Computed values

When fcc tin is calculated with GGA-PBEsol, the calculated density is 7.410 g/cm3, the mean nearest-neighbour distance is 3.351 Å, the a is 4.739 Å and the shortest interatomic distance involving Sn is 3.351 Å. Measurements on Sn (white, tetragonal, I41/amd) find a density of 7.31 g/cm³ (298 K).

When trigonal BaB2H2 (P-3m1, No. 164) is calculated with GGA-PBEsol, the calculated density is 4.904 g/cm3, the mean nearest-neighbour distance is 1.450 Å, the a is 3.690 Å, the c lattice constant is 4.623 Å and the average B-site bond length (first coordination sphere) is 1.228 Å.